ordered Hg$_{0.5}$Cd$_{0.5}$Se (I-42d) by HSE06+D3 → computed direct band gap 0.72 eV, computed E$_g$^SOC 0.59 eV, ρ 7.00 g/cm3, energy relative to the most stable decomposition products 4 meV atom⁻¹
YTa3N6 (P63/m) by r²SCAN → ρ 9.61 g/cm3, energy relative to the most stable decomposition products 97 meV atom⁻¹, cohesion energy 7.01 eV/atom
FrWCl$_7$ (P-1), treated as non-magnetic by r²SCAN → cell volume per atom 31.0 A^3/atom
GaSn$_3$As$_5$ (P2$_1$) by r2SCAN+rVV10 → magnetic moment per atom 0.00 μB per atom
ScZnPS (P3m1), (01-11) surface by r2SCAN+rVV10 (remark: may be polar) → specific surface energy 0.85 J m-2
Ba$_3$SeO$_6$ (R-3) by diffusion Monte Carlo on cohesion (with LDA's fixed nodes, against r2SCAN) → DMC correction to the cohesive energy -0.13 eV/atom
TiW$_3$Si$_2$ (P6$_1$22) by r²SCAN → cell volume per atom 14.5 A^3/atom
μ-W$_6$Co$_7$ by r²SCAN → cell volume per atom 12.8 A^3/atom